clean ruthenium (0001) surface, reaction HfCp(NMe2)3 → Hf(C5H5)(NMe2)2* + NMe2* (HfCp(NMe2)3 = (cyclopentadienyl)tris(dimethylamido)hafnium) at a full inhibitor layer of bis(dimethylamino)dimethylsilane (bound by SiMe2(NMe2)2 → SiC6H17N2* + ½ H2; 1.9 per nm²), lateral cell area 1.57 nm², under 10 Pa of gas; transition-state theory on optB88-vdW//r²SCAN+rVV10 (remark: not checked against measurements; an unconfirmed saddle; the inhibitors move aside, over an unknown barrier; with estimated vibrations); log10 of the rate constant of the reaction from the adsorbed state in s⁻¹ (250 °C) -19.5
α-quartz silica (P3₂21), Ge-H pair (Ge_Si–Hᵢ), charge -1, atom: O with 1 H at 0.98 Å and 1 Si at 1.59 Å, 1.0 Å from the defect; HSE06 ΔSCF on r²SCAN geometries (remark: such values missed their lab check); core-level O 1s binding-energy shift (relative to the perfect crystal) -1.72 eV
underdense amorphous InGaZnO₄ of density 5.24 g/cm³, Ga atom (bonded to 4 O; 3.84 Å from the defect) at interstitial H (charge -1; as H on metal; nearest metals In at 1.9 Å, In at 2.1 Å, Ga at 3.1 Å, Ga at 3.1 Å and Zn at 3.4 Å); HSE06 on r²SCAN geometries (remark: such values missed their lab check; a learned potential made the glass; usually not the lowest form at this charge); quadrupole coupling C_Q of ⁷¹Ga 15.9 MHz
amorphous HfO2 with 6.7 OH per nm², reaction O-H* + Ru(tmm)(CO)3 → O-Ru(CO)3(tmm·H)* (Ru(tmm)(CO)3 = tricarbonyl(trimethylenemethane)ruthenium) at a full inhibitor layer of bis(dimethylamino)dimethylsilane (bound by SiMe2(NMe2)2 + H* → SiC4H12N* + C2H7N; 1.7 per nm²), 1.19 nm² cell; ωB97M-V//r²SCAN+rVV10 (remark: not checked against measurements; one patch of a glass that a learned potential made); transition-state energy (relative to the separated reactants) 1.67 eV; activation barrier (from the adsorbed state) 2.31 eV; shift of the transition-state energy by the inhibitor (inhibited less uninhibited surface, each at its best site) 1.12 eV; reaction energy (from the separated reactants to the adsorbed products) 0.96 eV
H at the Σ3 (111)[1-10] symmetric tilt grain boundary in bcc Mo, 1.45 solute atoms per nm²; RPBE (remark: the same calculation in r2SCAN missed its lab check); segregation energy from its most stable site in bulk Mo (negative if bound) (most stable site) -0.88 eV
β-Si3N4(0001) with 6.0 NH2 and 6.0 NH per nm², band of the C-H stretch of CH2 bonded to C and N (the higher in wavenumber of 2 such; 2 modes per cell) at the reacting site after the step N-H* + Hf(NEtMe)4 → N-Hf(NEtMe)3* + HNEtMe, 1.5 nm² cell; rev-vdW-DF2 (remark: the product may have lower forms); mean length of the stretching bonds 1.103 Å
dual cation-doped m-HfO₂ (P21/c) with Y on 6.25% and Ti on 3.12% of cation sites and charge-compensating vacancies on 1.56% of O sites, 0 GPa, Hf₂₉Y₂TiO₆₃ quasirandom supercell, single configuration; DFT-r2SCAN (remark: not checked against measurements); shortest edge of the pseudocubic cell 5.141 Å; middle edge of the pseudocubic cell 5.188 Å; longest edge of the pseudocubic cell 5.300 Å